Formula; Space group; Method; Remark; Highest-frequency Γ mode without LO–TO splitting [cm-1]
AlAsS₄; I222; r2SCAN+rVV10; without LO-TO splitting; 505
SrDy2S4; Pnma; DFT (r2SCAN); without LO-TO splitting; 348
NbVF6; Fm-3m; r2SCAN+U; "has imaginary modes; without LO-TO splitting"; 604
ThZn₂ intermetallic; P6/mmm; DFT (r2SCAN); "has imaginary modes; without LO-TO splitting"; 190